At the r²SCAN+rVV10 level, triclinic C13H13BrO4S [P-1] shows a mean Bader charge (C) of 0.20 e, a mean Bader charge (H) of 0.08 e, a mean Bader charge (O) of -1.22 e, a mean Bader charge (S) of 1.37 e and a mean Bader charge (Br) of -0.10 e.
At the r²SCAN+rVV10 level, triclinic C13H9CuN3O3S2 [P-1] shows a mean Bader charge (Cu) of 1.15 e, a mean Bader charge (C) of 0.19 e, a mean Bader charge (O) of -1.39 e, a mean Bader charge (N) of -1.35 e, a mean Bader charge (H) of 0.11 e and a mean Bader charge (S) of 1.82 e.
According to r²SCAN+rVV10, C6H15NO4 [C2] has a mean Bader charge (C) of 0.34 e, a mean Bader charge (H) of 0.20 e, a mean Bader charge (O) of -0.97 e and a mean Bader charge (N) of -1.15 e.
According to r2SCAN, tetragonal ErBi2O4Cl [P4/mmm] has a mean Bader charge (Er) of 2.26 e, a mean Bader charge (Bi) of 1.89 e, a mean Bader charge (O) of -1.31 e and a mean Bader charge (Cl) of -0.78 e.
According to r2SCAN, Pd4PtAu5 [P-1] has a mean Bader charge (Pd) of 0.09 e, a mean Bader charge (Pt) of -0.14 e and a mean Bader charge (Au) of -0.04 e.
At the r2SCAN level, monoclinic Ag2Au8Ga [C2/m] shows a mean Bader charge (Ag) of 0.26 e, a mean Bader charge (Au) of -0.16 e and a mean Bader charge (Ga) of 0.74 e.
According to r2SCAN, tetragonal Zr4TiFe5 [P4/mmm] has a mean Bader charge (Zr) of 1.21 e, a mean Bader charge (Ti) of 1.16 e and a mean Bader charge (Fe) of -1.20 e.
At the r2SCAN level, tetragonal YCu3Ga4 [P4/mmm] shows a mean Bader charge (Y) of 1.74 e, a mean Bader charge (Cu) of -0.66 e and a mean Bader charge (Ga) of 0.06 e.